With DFT (r2SCAN), we obtain for fcc Rh(111) with one adsorbed Ta atom per cell (100 Å² surface cell) a mean Rh-Ta bond length between added atoms and the substrate of 2.32 Å.